Computed values

KMgSb (space group P4/nmm, No. 129) by DFT-PBEsol → computed band gap 1.30 eV
Ba3B2Sn3O12 (space group P-62m, No. 189) by DSH → computed smallest direct gap 6.051 eV
SnGe4Si (space group Imm2), at 3 GPa by QSGW → computed smallest direct gap 0.868 eV
AgBS2 (space group C2/c) by DFT (r2SCAN) → lattice constant a 7.570 Å, lattice constant b 9.081 Å, lattice constant c 5.206 Å, density 3.835 g/cm³, mean distance to the nearest neighbour 2.048 Å, β of the conventional cell 117.8 °